DFT results

* TiSn2O6 [P42/mnm], (100) surface: r²SCAN surface energy 1.24 J/m²
* Ti2Cu2GeSi [#129]: r²SCAN net moment 0.00 μB per atom
* CsSbF6 [#148]: r²SCAN net moment 0.00 μB per atom
* L12 VCo3: r²SCAN bulk modulus 223 GPa
* V3Ni9Cu2 [#65]: r²SCAN (remark: the magnetic order is undecided) largest atomic moment 0.49 μB, magnetisation 0.00 T, size of the spin polarisation at Fermi level 0.00 %, lead of parallel spins over the best other order -3.9 meV per magnetic atom
* TlNb3O8 [Immm]: r²SCAN shear modulus 23 GPa, Young's modulus 62 GPa
* Chevrel-phase YMo6S8: r²SCAN density 5.60 g/cm³, energy above competing phases -29 meV/atom, cohesive energy 5.17 eV/atom, states at Fermi level 0.37 per eV per atom
* Pt9Al [P-1]: r²SCAN net moment 0.00 μB per atom
* AgBeAlTe3 [#4]: r²SCAN+rVV10, without spin-orbit coupling, over all directions mean electron mass 0.52 electron masses
* K7Ba8Nb8(SH)S31 [#1]: HSEsol net moment 0.00 μB per atom
* ZnBe4S5 [P21]: HISS computed band gap by HISS 5.27 eV, computed excess of the least direct gap over the band gap by HISS 0.12 eV
* CsRbPdGe2 [#132]: r²SCAN+rVV10 energy of formation -0.06 eV per atom